{"compound": "rhombohedral LiLaS2", "space_group": "R-3m", "method": "r2SCAN+rVV10", "ρ_calc [g cm⁻³]": 3.81, "energy relative to the most stable decomposition products [meV/atom]": 68, "atomisation energy per atom [eV per atom]": 5.09}
{"compound": "tetragonal YBi(AsO4)2", "space_group": "I-4m2", "method": "hybrid DFT (HSE06)", "volume [A^3/atom]": 14}
{"compound": "triclinic In9Ta4F24", "space_group": "P-1", "method": "a learned potential, on a structure that the potential relaxed and DFT didn't", "volume after relaxation with a machine-learning interatomic potential instead of DFT [A^3/atom]": 17.85, "energy of formation ΔE_f from a machine-learned interatomic potential at the geometry optimized with that potential rather than DFT [eV per atom]": -2.576, "MLP-predicted formation energy with respect to competing phases for a structure relaxed by the MLP only, without DFT [meV/atom]": 41}
{"compound": "hexagonal NaLiS", "space_group": "P6_3/mmc", "method": "a fit to the RPA's screening (on r2SCAN's bands)", "inverse screening length [Å⁻¹]": 1.18}
{"compound": "tetragonal Pd3HgCd2", "space_group": "P4/mmm", "system": "wavelength: 800, thickness: 10", "method": "DFT (PBEsol)", "plasma energy (minimum over polarisation directions) [eV]": 6.08, "optical reflectivity at a wavelength of 800 nm [%]": 68, "−ε′/ε″ (800 nm)": 0.81, "lightness index L*": 78, "red–green coordinate a*": 0.00, "color coordinate b*": 4}
{"compound": "half-Heusler LiZnSb", "method": "a calculation of effective masses (r2SCAN on HSE06's structure, without spin-orbit coupling)", "hole effective mass in the lightest direction [m_e]": 0.26, "highest hole effective mass in any crystal direction [m_e]": 0.26, "splitting between the top two valence bands at the VBM [eV]": 0.00, "minimum interband spacing to the next-higher band over near-edge electron states [eV]": 0.17, "smallest energy separation to the next band among states near the valence band maximum [eV]": 0.00, "larger of mean m_e* and mean m_h* at the r²SCAN level [m_e]": 0.26}
{"compound": "YbCuSn", "space_group": "P63mc", "method": "DFT (r2SCAN)", "highest magnetic moment on any atom [Bohr magnetons]": 0.35, "μ_0M_s [T]": 0.00, "abs(P(E_F)) [%]": 0.0, "energy change from FM to the most stable non-FM ordering [meV per magnetic atom]": -7}
{"compound": "tetragonal CdZnGeS4", "space_group": "I-4", "method": "strained cells' stresses (r2SCAN)", "AMSET input longitudinal modulus [GPa]": 75}
{"compound": "BaPb2V2O8", "space_group": "R-3m", "method": "hybrid DFT (HSE06)", "calculated VBM–CBM gap [eV]": 4.4}
{"compound": "tetragonal LiInSiTe4", "space_group": "I-4", "method": "hybrid DFT (HSE06)", "calculated smallest direct gap [eV]": 2.21}
{"compound": "orthorhombic LaOs2B2", "space_group": "Fddd", "method": "r2SCAN+rVV10", "net magnetization [μ_B/atom]": 0.0}
{"compound": "tetragonal NaMg3SiAs", "space_group": "P4/nmm", "method": "hybrid DFT (HSE06)", "net magnetization [μ_B/atom]": 0.0}